InGaZnO4 in a low-density amorphous state at 4.75 g/cm³, Ga atom (bonded to 4 O; 1.97 Å from the defect) at an O vacancy (charge 0; the missing O was bonded to 2 In, 1 Ga and 1 Zn; nearest metals Ga at 2.0 Å, Zn at 2.5 Å, In at 2.6 Å, In at 2.9 Å and Zn at 3.3 Å) by r2SCAN (remark: such values missed their lab check; a learned potential made the glass) -> ⁷¹Ga QCC (C_Q) 21.0 MHz, electric field gradient asymmetry parameter 0.63
silanol-terminated SiO2(101) in the α-cristobalite structure, αOH = 4.9 OH/nm² (single silanols only), reaction O-H* + SiMe3(NC4H8) → O-SiMe2(NC4H8)* + CH4 (first ligand exchange), 1.63 nm² cell by r²SCAN+rVV10 -> difference in zero-point energy between the transition state and the adsorbed state -0.03 eV, change in the transition-state energy on including ZPE, versus separated reactants -0.03 eV, ZPE correction to the adsorption energy of the unreacted adsorbed state 0.00 eV, ZPE contribution to the overall reaction energy, with reactants and products both at infinite separation -0.03 eV